crystal  case  functional  H-Al Mayer bond order (additional bond between the two reactants)  total Hirshfeld charge on the first reactant's atoms [e]
pre-reaction complex of the gas-phase ligand exchange ZrH2Cl2 + AlH3 → ZrH3Cl + AlH2Cl  multiplicity: singlet  ωB97X-D3(BJ)  0.65  -0.13